Computed values

Compound  Method  Shortest O-Rh distance (adsorbate O, surface Rh) [angstrom]  Maximum C-H bond length within the adsorbate [angstrom]  Carbon–carbon bond length in the adsorbate [angstrom]  Carbon–oxygen bond length in the adsorbate [angstrom]
CH3C(O)O adsorbed on Rh(211)  rev-vdW-DF2  2.06  1.10  1.50  1.27